First-principles data

When the neutral Ti self-interstitial in HfTi4N4 (I4/m) (periodic cell with 36 atoms) is calculated with DFT-r2SCAN, the density of states N(E) averaged over approximately E_F ± 0.4 eV is 0.471 states/eV per atom.